Simulation summary

triclinic C20H20N6NiO10 (space group P-1, #2)
functional: r2SCAN+rVV10
elastic constant C11: 37.0 GPa
elastic constant C12: 16.6 GPa
elastic constant C13: 22.8 GPa
elastic constant C22: 27.3 GPa
elastic constant C23: 14.8 GPa
elastic constant C33: 43.2 GPa

triclinic IrSi4P4 (space group P1, #1)
functional: r²SCAN
first-neighbor distance r(Si–P): 2.23 angstrom
first-neighbor distance r(Ir–Si): 2.35 angstrom

NaLaZnTe3 (space group Cmcm)
functional: r2SCAN+rVV10
energy above hull (E_hull): 58 meV atom⁻¹
atomisation energy per atom: 3.64 eV/atom
mass density: 5.25 g/cm³
energy of formation including the spin-orbit interaction: -1.210 eV/atom

rhombohedral Cs6NpO6 (space group R-3, #148)
functional: r²SCAN
shear modulus G: 14.1 GPa
Young's modulus: 35.5 GPa
Poisson's ratio: 0.26
mass density: 5.78 g/cm³
inverse volume compressibility: 24.0 GPa
A_U: 0.91

triclinic C22H24N4O4Zn (space group P-1, #2)
functional: r2SCAN+rVV10
mean N Bader volume: 14.0 Å^3
mean H Bader volume: 6.6 Å^3
mean Zn Bader volume: 8.9 Å^3
mean C Bader volume: 9.8 Å^3
mean O Bader volume: 15.1 Å^3

rhombohedral KZn2(BO3)Cl2 (space group R32, #155)
functional: r²SCAN
mean net atomic charge of K from Bader analysis: 0.88 e
mean net atomic charge of Zn from Bader analysis: 1.32 e
mean net atomic charge of B from Bader analysis: 2.42 e
mean net atomic charge of O from Bader analysis: -1.49 e
mean net atomic charge of Cl from Bader analysis: -0.73 e

ZrTi2ZnC (space group P4/mmm)
functional: r²SCAN
first-neighbor distance r(Ti–C): 2.09 angstrom
first-neighbor distance r(Zr–C): 2.24 angstrom
first-neighbor distance r(Zr–Zn): 2.96 angstrom

CoScO3 perovskite
functional: r2SCAN+U
band gap pressure coefficient: 2.2 meV/GPa
calculated band-gap deformation potential dE_g/d ln V: -0.52 eV
calculated slope of the minimum direct gap vs. ln(V/V_0): -1.83 eV
inverse volume compressibility: 234 GPa